Simulation summary

[DFT (r2SCAN)] low-density non-crystalline InGaZnO₄ (mass density 5.24 g/cm³), O atom (bonded to 2 In and 1 Zn; to 2 In and 2 Zn without the defect; 2.71 Å from the defect) at interstitial H (charge -1; as a hydroxyl; nearest metals Ga at 2.4 Å, Zn at 2.5 Å, Ga at 2.6 Å, Zn at 2.6 Å and Zn at 3.0 Å) (remark: not checked against measurements; a learned potential made the glass; metals trap two of the electrons, and in HSE06 such forms are almost never as stable as charge +1; includes a lasting rearrangement of the glass; without the cell's charged background, about 0.2 eV higher per unit of positive charge; with the core hole its sign may differ): initial-state O 1s binding-energy shift (relative to its element's mean in the defect-free film) = -0.18 eV, initial-state O 1s binding-energy shift (relative to the same atom without the defect) = 0.11 eV